Simulation summary

| formula | system | functional | remark | result |
|---|---|---|---|---|
| reaction CN* → C* + N* on Si-terminated ZrSi2(021) (axes c < a < b) | - | harmonic transition-state theory on rev-vdW-DF2 | this method missed its lab check on barriers | log10 of the forward rate constant in s⁻¹ at 200 °C -3.6; log10 of the forward rate constant in s⁻¹ at 300 °C -0.8; log10 of the forward rate constant in s⁻¹ at 400 °C 1.2; log₁₀(k_−1/s⁻¹), reverse step, per site with θ = 1 for each reacting adsorbate, T = 300 °C -8.4 |
| scission of surface-bound CHNC into surface-bound CH and CN on Ir(111) | - | harmonic transition-state theory on optB88-vdW//rev-vdW-DF2 | the same calculation in rev-vdW-DF2 missed its lab check on barriers | log10 of the forward rate constant in s⁻¹ at 200 °C 4.6; log10 of the forward rate constant in s⁻¹ at 300 °C 6.0; log10 of the forward rate constant in s⁻¹ at 400 °C 7.1; log₁₀(k_−1/s⁻¹), reverse step, per site with θ = 1 for each reacting adsorbate, T = 300 °C -0.4 |
| reaction CH2CHCHCH* + O* → CH2CHCHC* + OH* on the Rh(111) surface | - | harmonic transition-state theory on optB88-vdW//rev-vdW-DF2 | the same calculation in rev-vdW-DF2 missed its lab check on barriers | log10 k_fwd (s⁻¹ per site, unit coverages) at 200 °C 0.2; log10 k_fwd (s⁻¹ per site, unit coverages) at 300 °C 2.5; log10 k_fwd (s⁻¹ per site, unit coverages) at 400 °C 4.2; log₁₀(k_−1/s⁻¹), reverse step, per site with θ = 1 for each reacting adsorbate, T = 300 °C 3.5 |
| the reaction CH3CCH2* → CH3CCH* + H* on Si-terminated C49-TiSi2(021) (axes a < c < b) | - | harmonic transition-state theory on rev-vdW-DF2 | this method missed its lab check on barriers | log10 of the forward rate constant in s⁻¹ at 200 °C 8.8; log10 of the forward rate constant in s⁻¹ at 300 °C 9.5; log10 of the forward rate constant in s⁻¹ at 400 °C 10.0; log₁₀(k_−1/s⁻¹), reverse step, per site with θ = 1 for each reacting adsorbate, T = 300 °C 8.5 |
| the reaction CH2C* + O* → CHC* + OH* on Mo(111) | - | harmonic transition-state theory on RPBE//rev-vdW-DF2 | - | log10 k_fwd (s⁻¹ per site, unit coverages) at 200 °C 4.5; log10 k_fwd (s⁻¹ per site, unit coverages) at 300 °C 5.9; log10 k_fwd (s⁻¹ per site, unit coverages) at 400 °C 7.0; log₁₀(k_−1/s⁻¹), reverse step, per site with θ = 1 for each reacting adsorbate, T = 300 °C 4.6 |
| COH* → OH* + C* on Si-terminated Mo3Si(110) | - | harmonic transition-state theory on r2SCAN+rVV10//rev-vdW-DF2 | the same calculation in rev-vdW-DF2 missed its lab check on barriers | log10 of the forward rate constant in s⁻¹ at 200 °C 3.6; log10 of the forward rate constant in s⁻¹ at 300 °C 5.2; log10 of the forward rate constant in s⁻¹ at 400 °C 6.2; log₁₀(k_−1/s⁻¹), reverse step, per site with θ = 1 for each reacting adsorbate, T = 300 °C 0.5 |
| MoO2(NH)(ad) → MoO(OH)N(ad) step on the Mo/N termination of β-Mo2N(001) | - | harmonic transition-state theory on RPBE//rev-vdW-DF2 | - | log10 of the forward rate constant in s⁻¹ at 200 °C -5.2; log10 of the forward rate constant in s⁻¹ at 300 °C -2.1; log10 of the forward rate constant in s⁻¹ at 400 °C 0.2; log10 of the reverse rate constant in s⁻¹ at 300 °C -0.1 |
| surface decomposition of SiCl2F* to SiCl2* + F* on the Si termination of NbSi2(10-12) | - | harmonic transition-state theory on optB88-vdW//rev-vdW-DF2 | the same calculation in rev-vdW-DF2 missed its lab check on barriers; the saddle has no imaginary mode on a rigid slab | log10 of the forward rate constant in s⁻¹ at 200 °C 9.6; log10 of the forward rate constant in s⁻¹ at 300 °C 10.1; log10 of the forward rate constant in s⁻¹ at 400 °C 10.5; log₁₀(k_−1/s⁻¹), reverse step, per site with θ = 1 for each reacting adsorbate, T = 300 °C 11.3 |
| reaction Ru(cymene)(chd)* → Ru(cyclo[CH2CHCHCHCHCH])(cymene)* + H* on Ru(10-11) | chd: 1,3-cyclohexadiene, cymene: p-cymene | harmonic transition-state theory on RPBE//rev-vdW-DF2 | a lower path, on which other bonds change too, may exist; the reactant is unbound in this method, so this means little | log10 of the forward rate constant in s⁻¹ at 200 °C 11.2; log10 of the forward rate constant in s⁻¹ at 300 °C 11.5; log10 of the forward rate constant in s⁻¹ at 400 °C 11.8 |
| *CH3O → *CH3 + *O on t-WSi2(112) (tetragonal phase, Si-terminated) | - | harmonic transition-state theory on r2SCAN+rVV10//rev-vdW-DF2 | the same calculation in rev-vdW-DF2 missed its lab check on barriers; the surface itself rearranges | log10 of the forward rate constant in s⁻¹ at 200 °C -6.3; log10 of the forward rate constant in s⁻¹ at 300 °C -2.8; log10 of the forward rate constant in s⁻¹ at 400 °C -0.3; log₁₀(k_−1/s⁻¹), reverse step, per site with θ = 1 for each reacting adsorbate, T = 300 °C -13.2 |
| the reaction Al(iPr-amd)Cl2* → AlCl2* + iPr-amd* on Al/Co-terminated CoAl(110) | iPr-amd: N,N'-diisopropylacetamidinate | harmonic transition-state theory on optB88-vdW//rev-vdW-DF2 | the same calculation in rev-vdW-DF2 missed its lab check on barriers; the program warned about an electronic state | log10 of the forward rate constant in s⁻¹ at 200 °C 12.1; log10 of the forward rate constant in s⁻¹ at 300 °C 12.2; log10 of the forward rate constant in s⁻¹ at 400 °C 12.3 |
| the reaction cyclo[CCCHCHCH]* → CCHCHCHC* on Al-terminated Al3Ta(110) | - | harmonic transition-state theory on RPBE//rev-vdW-DF2 | - | log10 of the forward rate constant in s⁻¹ at 200 °C 4.6; log10 of the forward rate constant in s⁻¹ at 300 °C 6.1; log10 of the forward rate constant in s⁻¹ at 400 °C 7.2; log10 of the reverse rate constant in s⁻¹ at 300 °C 8.7 |